Computed values

compound	space group	system	functional	remark	result
amorphous InGaZnO$_4$ (a-InGaZnO$_4$)	-	Ga atom (bonded to 4 O; 3.32 Å from the defect) at an O vacancy (charge 0; the missing O was bonded to 1 In and 3 Zn; nearest metals Zn at 1.6 Å, Zn at 1.8 Å, In at 1.9 Å, Zn at 2.5 Å and Ga at 3.3 Å)	r2SCAN	such values missed their lab check; a learned potential made the glass	quadrupole coupling C_Q of ⁷¹Ga 9.6 MHz; field-gradient asymmetry η 0.86
diamond cubic Si	Fd$\bar{3}$m	In$_{Si}$–Si$_{i}$ complex, charge 0, spin 1/2, about Cs symmetry, nucleus: Si with 4 Si at 2.35 to 2.37 Å, 2.8 Å from the atom with the most spin	HSE06	probably depends on the cell's size; the isotropic part lacks core polarization	isotropic ²⁹Si hyperfine coupling a -87.5 MHz; axial ²⁹Si hyperfine coupling b (A∥ = a + 2b) 0.26 MHz
surface reaction cyclo[CCH(O)CH$_2$CH$_2$CCHCH$_2$CH](a) → CCHCH$_2$CHCCH$_2$CH$_2$CHO(a) on the Ir(111) facet	-	-	rev-vdW-DF2	-	C-C distance in the transition state (breaking bond) 2.09 Å; magnitude of the transition state's imaginary frequency (rigid slab) 517 cm-1; net Bader charge on the adsorbate in the transition state -0.73 e; zero-point correction to the forward barrier -0.08 eV
the aqueous cleavage of the Ge-O bond of Ge(OH)3-OSi(OH)3 (a cluster model of SiGe's oxide) by HF	-	3 further explicit waters, etchant at 1 mol/L, associative path	r2SCAN-D4/SMD//B3LYP-D4	this method missed its lab check; the change with temperature is unreliable	log10 of the Eyring rate per bond in s⁻¹ (80 °C, 1 mol/L of etchant) 8.2
Ge-I	-	V$_{Ge}$–V$_{Ge}$ complex, at the measured lattice, charge -1, spin 1/2, about Cs symmetry, nucleus: Ge with 4 Ge at 2.45 to 2.50 Å, 2.5 Å from the atom with the most spin, mean of 2 alike, the higher in isotropic coupling's size of 2 such	PBEsol on HSE06 geometries	this charge is never the stable one; another electronic state than HSE06's; may be spin-contaminated	net spin on the atom (in its Voronoi cell) 0.041 electrons
gaseous VO(NEt2)3	-	-	PBE0-D3(BJ)	-	dipole moment 2.75 D; HOMO energy -5.65 eV; calculated HOMO-LUMO gap 4.71 eV; zero-point energy 1105.8 kJ/mol; standard entropy at 298 K 669 J/(mol K); harmonic wavenumber of the strongest infrared band 1091 cm-1
SiH$_3$Cl adsorbed on hydroxylated α-cristobalite SiO$_2$(101) with 4.9 single Si–OH groups per nm²	-	molecularly adsorbed at 0.61 per nm²	ωB97M-V//r2SCAN+rVV10	the same calculation in r2SCAN+rVV10 missed its lab check	adsorption energy (negative if bound) -0.41 eV
sapphire (Al$_2$O$_3$)	-	Sn$_{Al}$, defects of charge +1, no scattering by free electrons or holes, mean over crystal directions	HSE06 (partly with r2SCAN force constants) + T-matrix and Boltzmann transport	the same calculation in r2SCAN missed its lab check on dopants that give free carriers; the defect's scattering is probably a little low	lattice thermal conductivity at 300 K (1e17 defects/cm³) 37.3 W/(m K); lattice thermal conductivity at 300 K (1e18 defects/cm³) 37.1 W/(m K); lattice thermal conductivity at 300 K (1e19 defects/cm³) 35.6 W/(m K); lattice thermal conductivity at 300 K (1e20 defects/cm³) 28.1 W/(m K); lattice thermal conductivity at 300 K (1e21 defects/cm³) 14.2 W/(m K)
hydroxylated monoclinic ZrO$_2$($\bar{1}$11) facet bearing 4.5 bridging OH groups per square nanometer	-	reaction O-H* + Ru(tmm)(CO)3 → O-Ru(CO)3(tmm·H)* (Ru(tmm)(CO)3 = tricarbonyl(trimethylenemethane)ruthenium) at a full inhibitor layer of trimethoxy(propyl)silane (bound by Si(nPr)(OMe)3 + H* → SiC5H13O2* + CH4O; 2.3 per nm²), 1.33 nm² surface unit cell, gas-phase pressure of 10 Pa	transition-state theory on r2SCAN+rVV10	not checked against measurements; from a constrained structure, not a true saddle; the final products' energy is unknown; with estimated vibrations	log10 of the net rate per site in s⁻¹, ignoring competing reactions (150 °C) -38.1; log10 of the net rate per site in s⁻¹, ignoring competing reactions (250 °C) -30.9; log10 of the net rate per site in s⁻¹, ignoring competing reactions (350 °C) -26.0
Nb4N3	I4/mmm	W migration by the vacancy mechanism, on Nb's site, paired with a vacancy of Nb	r2SCAN	-	Bader charge of W (in the lowest state) 1.00 e; magnetic moment of W (in the lowest state) 0.0 μB; relaxation volume (in the lowest state) -6.0 Å³; shortest W-N distance (in the lowest state) 2.06 Å
Co substituting for Al at the coincidence interface of CoAl(110) with Si-terminated 3C-SiC(111)	-	one antisite atom per 0.90 nm², matched at 8:11 surface cells, rotated by 12.4°, SiC strained by 3.1% and -3.3%	r2SCAN	not checked against measurements; an idealized interface, with no sites tried inside the SiC; the host has moments that may be an artifact; the interface was relaxed in a higher electronic state; includes a transfer of charge that parted faces wouldn't have	free-surface segregation energy from a substitutional site in bulk CoAl (negative if bound) (antisite atom on the SiC fracture surface) 1.53 eV
Au	Fm$\bar{3}$m	isolated 0.48 nm thick (111) slab, 2-layer slab at 300 K, current in the [10$\bar{1}$] direction	PBEsol on rescaled r2SCAN geometries	not checked against measurements	ballistic conductance per width 6.19 G₀/nm; ballistic conductance per cross-sectional area 1.02 ×10¹⁵ S/m²; ratio to the bulk's ballistic conductance per area 1.11; ratio to the bulk's conductivity (at the same constant relaxation time) 1.06